First-principles data

## amorphous InGaZnO_x (In/Ga/Zn molar ratio 2/1/2), O atom (bonded to 2 In and 1 Zn; 3.92 Å from the defect) at an O vacancy with one H 2.2 Å away (charge -1; as H on metal; the missing O was bonded to 1 In and 3 Zn; the metals nearest to the vacant site are Zn at 1.5 Å, In at 1.9 Å, Zn at 2.4 Å, Zn at 2.5 Å and Zn at 3.7 Å)
HSE06 on r²SCAN geometries results
remark: such values missed their lab check; a learned potential made the glass; metals trap two of the electrons, and in HSE06 such forms are almost never as stable as charge +1
quadrupole coupling C_Q of ¹⁷O: 6.57 MHz

## monoclinic HfO2, Cu–S complex (Cu_i–S_O), charge 0, spin 1/2, on the O site with 3 Hf at a mean 2.08 Å, about C1 symmetry, nucleus: S with 1 Cu at 2.20 Å and 3 Hf at 2.42 to 2.54 Å, part of the defect, 2.2 Å from the atom with the most spin
r²SCAN on HSE06 geometries results
remark: this charge is never the stable one
quadrupole coupling eQVzz/h of ³³S: -11.6 MHz
net spin on the atom (in its Voronoi cell): 0.008 electrons

## amorphous InGaZnO_x (In/Ga/Zn molar ratio 1/3/6), O atom (bonded to 1 Ga and 3 Zn; 3.64 Å from the defect) at an O vacancy (charge 0; the missing O was bonded to 1 Ga and 3 Zn; nearest metals Ga at 1.6 Å, Zn at 1.6 Å, Zn at 2.1 Å, Zn at 2.4 Å and Ga at 3.4 Å)
HSE06 on r²SCAN geometries results
remark: such values missed their lab check; a learned potential made the glass
quadrupole coupling C_Q of ¹⁷O: 2.49 MHz

## Si, H–Pt complex (H_i–Pt_Si), most stable configuration of each charge state
HSE06 results
remark: the spin is unsure
transition level above valence band (0/-1): 0.69 eV
pressure coefficient of the transition level's height above the valence band (0/-1): -4 meV/GPa
pressure coefficient of the transition level's depth below the conduction band (0/-1): -14 meV/GPa